Simulation summary

- monoclinic Bi2MnSe4 (C2/m, No. 12), neutral bismuth monovacancy: r2SCAN+rVV10 net magnetic moment of the vacancy supercell relative to the pristine supercell 0.59 Bohr magnetons
- CoPO4 (Cmcm): DFT (r2SCAN) ρ 4.01 g/cm3, signed distance to the hull of all other phases (positive above) -16 meV/atom, cohesive energy 5.13 eV atom⁻¹